Calculated properties

PBEsol on HSE06 geometries predicts that a germanium atom occupying an aluminum lattice site next to a carbon atom occupying a nitrogen lattice site in wurtzite aluminum nitride (charge +1, spin 1/2, about Cs symmetry, nucleus: Al with 3 N at 1.87 to 1.91 Å and 1 C at 1.97 Å, 1.97 Å from the atom with the most spin, mean of 2 alike) (remark: the isotropic part lacks core polarization) has an a$_{iso}$(²⁷Al) of -13.8 MHz and a b(²⁷Al) = (A$_{∥}$ − A$_{iso}$)/2 of 3.00 MHz.

DD-PBE0 on HSE06 geometries gives Hf on Al's site next to a vacancy of Al in theta-Al2O3 (C2/m) (charge -1, spin 1/2, on the Al site with 4 O at a mean 1.77 Å and the Al site with 6 O at a mean 1.93 Å, about Cs symmetry, nucleus: Al with 6 O at 1.84 to 1.97 Å, part of the defect, 3.48 Å from the atom with the most spin) (remark: the isotropic part lacks core polarization) an a$_{iso}$(²⁷Al) of -0.25 MHz and a b(²⁷Al) = (A$_{∥}$ − A$_{iso}$)/2 of 0.47 MHz.